First-principles data

Formula & Space group & Theory & Result \\
\hline
CaPdGa & P$\bar{6}$2m & r2SCAN meta-GGA & interband contribution to ε$_{2}$ at 0.5 eV 67; interband contribution to ε$_{2}$ at 0.75 eV 66; interband contribution to ε$_{2}$ at 1 eV 28; interband contribution to ε$_{2}$ at 1.25 eV 25; interband contribution to ε$_{2}$ at 1.5 eV 17; interband contribution to ε$_{2}$ at 2 eV 12 \\
NiAu2F8 & P21/c & r2SCAN+U & average electron effective mass 2.10 m_0 \\
PdAu$_{2}$Sn$_{4}$ & C2/m & r2SCAN meta-GGA & average QTAIM charge of Pd -0.64 e; average QTAIM charge of Au -0.86 e; average QTAIM charge of Sn 0.59 e \\
BaMg3Ag & P21/m & r2SCAN meta-GGA & width of the hyperbolic frequency range 0.00 eV; absorptive part ε$_{2}$ of the interband dielectric function averaged from 800 to 2500 nm 45 \\
C$_{30}$H$_{24}$O$_{4}$P$_{2}$ & P$\bar{1}$ & r2SCAN + SOC & valence-band spin splitting 0.00 meV; linear spin-splitting coefficient for holes 0.00 eV Å; conduction-band spin splitting Δ$_{c}$ 0.00 meV; linear spin-splitting coefficient of the conduction band 0.00 eV Å \\
FePt$_{2}$ & I4/mmm & r2SCAN meta-GGA & interband contribution to ε$_{2}$ at 3 eV 15; interband contribution to ε$_{2}$ at 5 eV 6.6 \\
NiAs-type PtSn & P6$_{3}$/mmc & r2SCAN meta-GGA & Pt 5d PDOS at E$_{F}$ (states/eV/Pt atom) 0.22; Sn 5s PDOS at E$_{F}$ (states/eV/Sn atom) 0.063; Sn 5p PDOS at E$_{F}$ (states/eV/Sn atom) 0.35 \\
HfNi$_{5}$P$_{2}$ & Immm & r2SCAN meta-GGA & interband contribution to ε$_{2}$ at 3 eV 11; interband contribution to ε$_{2}$ at 5 eV 7.3 \\
Rb$_{2}$NbOCl$_{5}$ & I4mm & r2SCAN+rVV10 & mean atomic volume 26 Å³ per atom \\
K$_{3}$TiCl$_{7}$ & Cm & r2SCAN + SOC & valence-band spin splitting 6 meV; conduction-band spin splitting Δ$_{c}$ 0.00 meV \\
CdSn$_{2}$O$_{2}$IBr & Cm & r2SCAN+rVV10 & hole density-of-states effective mass 3.0 m_0; 300 K effective density of valence-band states N$_{V}$ 1.3e+20 per cm³; energy separation between the two highest valence bands 0.38 eV \\
RbLiGeBr$_{4}$ & P2$_{1}$/m & r2SCAN+rVV10 & average electron effective mass 0.57 m_0 \\